DFT results

Formula; Case; Theory; Remark; Quadrupole coupling C_Q of ⁶⁷Zn [MHz]; Field-gradient asymmetry η
a-InGaZnO₄ at a low density of 5.24 g/cm³; "Zn atom (bonded to 4 O; 3.40 Å from the defect) at interstitial H (charge -1; as H on metal; nearest metals Zn at 1.6 Å, Zn at 1.7 Å, In at 3.3 Å, Zn at 3.4 Å and Zn at 3.4 Å)"; r²SCAN; "such values missed their lab check; a learned potential made the glass; usually not the lowest form at this charge"; -16.4; 0.83